Calculated properties

Q: What does HSE06 ΔSCF on r2SCAN+rVV10 geometries give for a surface O atom (bonded to Si, and to Si of the adsorbate; 0.1 Å above the adsorbate-free surface's top heavy atom) beside the adsorbed product of the step O-SiH(NMe2)2* + H2O → O-SiH(NMe2)(OH)* + HNMe2 (earlier: SiH(NMe2)3 binds at O-H and loses NMe2 as HNMe2) on α-cristobalite SiO2(101) slab with single (Q3) silanols at a coverage of 4.9 nm⁻² (surface coverage 0.61 nm⁻²) (remark: its lab check passed, but had no case like this; the product may have lower forms)?
A: The core-level O 1s binding energy (from the vacuum level of the adsorbate-free surface, calibrated to one measured line) is 537.78 eV and the core-level O 1s binding-energy shift (relative to the substrate's own line) is -0.17 eV.